[SCAN] orthorhombic Sr2Ta2O7 (Cmc21, No. 36), under uniaxial strain of -0.75% in the [010] direction: calculated direct band gap = 3.429 eV [measured: unstrained Sr2Ta2O7 (Cmcm): band gap 4.6 eV (powder)]
[BEEF-vdW] rhombohedral Zr2Mo3Ni (R-3m, No. 166): cell volume per atom = 17.4 A^3/atom